W(110) (clean), band of the Mo-O stretch of O bonded to Mo and two W (mixed with the symmetric W-O stretch of O bonded to Mo and two W; one mode per cell) at the reacting site before the step MoO2Cl* → MoO2* + Cl* (earlier: MoO2Cl2 dissociates at its bond to Cl), 1.1 nm² surface cell
functional: r²SCAN+rVV10
remark: such values missed their lab check in r2SCAN+rVV10; other bonds also changed, which the equation doesn't show
harmonic normal-mode frequency: 546 cm-1

(101) surface of α-cristobalite SiO2 with 4.9 Q³ silanols/nm², band of the rock of CH3 bonded to Si (the highest in wavenumber of 3 such; 3 modes per cell) at the reacting site before the step O-SiMe3* + ZrCp(NMe2)3 → O-Zr(C5H5)(NMe2)2* + SiMe3(NMe2) (earlier: SiMe3(NMe2) binds at O-H and loses NMe2 as HNMe2), 1.6 nm² surface cell
functional: rev-vdW-DF2
remark: such values missed their lab check in r2SCAN+rVV10
harmonic band position averaged over modes with intensities as weights: 841 cm-1

Mo(110) (clean), band of the rock of CH3 bonded to N (the highest in wavenumber of 4 such; one mode per cell) at the reacting site before the step NMe2* + H* → HNMe2 (earlier: HNMe2 dissociates at a bond to H), 1.1 nm² surface cell
functional: PBEsol
remark: such values missed their lab check in r2SCAN+rVV10
harmonic normal-mode frequency: 1148 cm-1

zinc-blende GaAs [F-43m], B on Ga's site next to interstitial H, charge -1, C3v symmetry, local vibrational mode: the 3rd highest of 4, 2-fold degenerate
functional: RPBE at r²SCAN's lattice
harmonic frequency calculated in the 64-atom host supercell with one k-point: 551 cm-1

monoclinic ZrO2 [P21/c], Si on Zr's site next to Si on Zr's site, charge +1, C1 symmetry, local vibrational mode: the 2nd highest of 3
functional: HSE06 at r²SCAN's lattice
remark: its lab check passed, but had no case like this
harmonic frequency calculated in the 72-atom host supercell with one k-point: 942 cm-1

wurtzite GaN [P63mc], B on Ga's site next to Ca on Ga's site, charge 0, Cs symmetry, local vibrational mode: the 2nd highest of 9
functional: HSE06 at r²SCAN's lattice
mode frequency (harmonic): 946 cm-1

Rh(111) (clean), band of the umbrella of CH3 bonded to C (2 modes per cell) at the reacting site after the step ZnEt2 → ZnEt* + Et*, 1.0 nm² surface cell
functional: PBEsol
remark: such values missed their lab check in r2SCAN+rVV10; the product may have lower forms
harmonic band position averaged over modes with intensities as weights: 1335 cm-1

CuAu-I ordered InGaAs2 [P-4m2], Be on Ga's site next to a vacancy of As, In and Ga in alternate (001) planes (the real alloy is mostly random), charge +2, Cs symmetry, local vibrational mode: the highest of 3, mainly a stretch of As-Be
functional: RPBE at r²SCAN's lattice
harmonic frequency calculated in the 64-atom host supercell with one k-point: 567 cm-1